Simulation summary

* TiN(111), with a full layer of NH in the places of the next N, reaction N-H* + SiMe3(NMe2) → N-SiMe3* + HNMe2 (first ligand exchange), 0.93 nm² cell: RPBE//r2SCAN+rVV10 (remark: not checked against measurements) pre-reaction adsorption energy, negative when bound 0.38 eV, reaction energy with both reactants and products at infinite separation 1.37 eV, energy of reaction from isolated reactants to isolated products, at the best site identified 0.48 eV, energy change from separated reactants to products still adsorbed on the surface 1.63 eV, E$_{des}$ of the gaseous product -0.26 eV
* otherwise Cl-passivated Si(001)-2×1 surface, reaction B2H6(g) → BH3* + BH3(g) (dissociative adsorption) at the two atoms of one dimer (bare Si and bare Si), 2.36 nm² cell: HSE06-D3(BJ)//r2SCAN+rVV10 with a CCSD(T) cluster correction (remark: not checked against measurements) pre-reaction adsorption energy, negative when bound -0.40 eV, reaction energy with both reactants and products at infinite separation -0.16 eV
* silanol-terminated alpha-cristobalite SiO$_2$ (101) surface, 4.9 OH nm⁻², all single silanols, etch step (*O)2SiF2 + HF(g) → (*O)SiF3 + *OH (HF breaking the Si-O back bond; once the site has reacted with 1 HF), 1.63 nm² cell: rev-vdW-DF2//r2SCAN+rVV10 (remark: not checked against measurements) binding energy of the reactant on the surface before reaction (negative if bound) -0.60 eV, reaction energy ΔE$_r$ from the isolated reactants to the product -0.22 eV, ΔE (separated reactants → product, best site) -0.44 eV
* otherwise H-covered Ge(110), reaction Si2H6(g) → SiH3* + SiH3* (dissociative adsorption) at two bonded surface atoms (bare Ge and bare Ge), 1.36 nm² cell: rev-vdW-DF2//r2SCAN+rVV10 (remark: not checked against measurements) pre-reaction adsorption energy, negative when bound -0.35 eV, overall reaction energy, from the separated reactants to the product -1.57 eV
* otherwise H-passivated 4H-SiC(000-1) surface with bilayer-high steps, reaction AlCl3(g) → AlCl2* + Cl* (dissociative adsorption) at two neighbouring atoms of a step's edge (bare Si and bare Si), 2.62 nm² cell: HSE06-D3(BJ)//r2SCAN+rVV10 (remark: not checked against measurements; a structure isn't fully relaxed; its electronic state is in doubt) pre-reaction adsorption energy, negative when bound -3.75 eV
* hydroxylated monoclinic HfO$_2$(001) with 7.6×10¹⁴ cm⁻² bridging OH groups, reaction O-H* + MoO2Cl2 → O-MoO2Cl* + HCl (first ligand exchange), 1.06 nm² cell: RPBE//r2SCAN+rVV10 (remark: not checked against measurements) pre-reaction adsorption energy, negative when bound -0.22 eV, reaction energy with both reactants and products at infinite separation 0.00 eV, energy change from separated reactants to products still adsorbed on the surface -0.05 eV, E$_{des}$ of the gaseous product 0.05 eV
* pristine bixbyite In$_2$O$_3$(111) surface, ligand transfer O* + SOCl2 → O-SOCl* + Cl*, which hands Cl to a top In atom (originally bonded to 5 O), 1.78 nm² cell: r2SCAN+rVV10 (remark: not checked against measurements) binding energy of the reactant on the surface before reaction (negative if bound) -1.09 eV
* Si(001)-2x1:H, reaction AsH3(g) + H* → AsH2* + H2(g) (exchange with a surface group; the two bonds swap partners) at a surface Ge atom next to Ge, 2.36 nm² cell: HSE06-D3(BJ)//r2SCAN+rVV10 (remark: not checked against measurements) pre-reaction adsorption energy, negative when bound -0.30 eV, reaction energy with both reactants and products at infinite separation -0.60 eV, energy change from separated reactants to products still adsorbed on the surface -0.65 eV, E$_{des}$ of the gaseous product 0.05 eV
* a-InGaZnO$_4$ surface, OH coverage 6.9 nm⁻², reaction O-TiCl3* + H2O → O-TiCl2(OH)* + HCl (co-reactant's ligand exchange; following O-H* + TiCl4 → O-TiCl3* + HCl; the grafted Ti is bonded to one O and one OH of the surface), 1.16 nm² cell: HSE06-D3(BJ)//r2SCAN+rVV10 (remark: not checked against measurements; one patch of a glass that a learned potential made) pre-reaction adsorption energy, negative when bound -0.71 eV, reaction energy with both reactants and products at infinite separation 0.08 eV, energy change from separated reactants to products still adsorbed on the surface -0.31 eV, E$_{des}$ of the gaseous product 0.39 eV
* fluorinated β-Ga$_2$O$_3$ (010) surface with an F coverage of 11.6 nm⁻², ligand transfer F* + BBr3 → Br* + BFBr2, which hands Br to a top Ga atom (originally bonded to 3 F and 2 O), 1.37 nm² cell: ωB97M-V//r2SCAN+rVV10 (remark: not checked against measurements; the surface is metastable, as it has a lower form) binding energy of the reactant on the surface before reaction (negative if bound) -1.76 eV, net reaction energy including product desorption, relative to the separated reactants, for the lowest-energy surface form found -1.29 eV
* (0001) face of beta-Si$_3$N$_4$ bearing 6.0 fluorine atoms and 6.0 NH groups per square nanometer, etch step (*N)2SiF2 + HF(g) → (*N)SiF3 + *NH (HF breaking the Si-N back bond; once the site has reacted with 1 HF; the site also has a dative bond to *NH2), 1.50 nm² cell: r2SCAN+rVV10 (remark: not checked against measurements; a lower adsorbed state, with the proton already passed, may exist) initial-state adsorption energy E$_{ad}$ (negative for binding) -0.45 eV
* GaN(0001) surface with spectator H adatoms away from the reaction site, reaction NH3(g) + CH3* → NH2* + CH4(g) (exchange with a surface group; the molecule's H atom bonds to the surface group's C atom, and the rest of the molecule stays on the surface) at a surface Ga atom, H on three top atoms in four, a neighbouring Ga bears H, 1.05 nm² cell: r2SCAN+rVV10 (remark: not checked against measurements) pre-reaction adsorption energy, negative when bound -1.97 eV, reaction energy with both reactants and products at infinite separation -0.75 eV, energy change from separated reactants to products still adsorbed on the surface -0.69 eV
* pristine W(110) surface, reaction SiH4 → SiH3* + H* (dissociative adsorption), 1.13 nm² cell: rev-vdW-DF2//r2SCAN+rVV10 (remark: not checked against measurements) pre-reaction adsorption energy, negative when bound -2.65 eV, overall reaction energy, from the separated reactants to the product -2.99 eV
* clean (001)-oriented Si$_{0.75}$Ge$_{0.25}$ surface with a 2×1 surface unit cell, reaction SiH3CH3(g) → SiH2CH3* + H* (dissociative adsorption) at the two atoms of one dimer (bare Si and bare Si), 2.41 nm² cell: RPBE//r2SCAN+rVV10 (remark: not checked against measurements; one random arrangement of the alloy) pre-reaction adsorption energy, negative when bound 0.04 eV, overall reaction energy, from the separated reactants to the product -1.61 eV
* (01-12) surface of α-AlF$_3$ at its pentacoordinate site, ligand transfer F* + Al(CH3)3 → CH3* + AlF(CH3)2, which hands CH3 to a top Al atom (originally bonded to 5 F), 1.92 nm² cell: r2SCAN+rVV10 (remark: not checked against measurements) binding energy of the reactant on the surface before reaction (negative if bound) -1.95 eV, energy of the separated products relative to the separated reactants 0.71 eV
* H-covered diamond(001)-2×1, reaction H(g) + H* → H2(g) (abstraction by a radical) at a surface C atom, 1.01 nm² cell: RPBE//r2SCAN+rVV10 (remark: not checked against measurements) pre-reaction adsorption energy, negative when bound 0.09 eV, reaction energy with both reactants and products at infinite separation -0.14 eV, energy change from separated reactants to products still adsorbed on the surface -0.13 eV, E$_{des}$ of the gaseous product -0.01 eV